Calculated properties

When solid Mg(tmeda)(hfac)2 (molecular crystal, space group C2/c, 2 formula units per primitive cell) is calculated with rev-vdW-DF2, the lowest optical phonon wavenumber at Γ is 15 cm-1.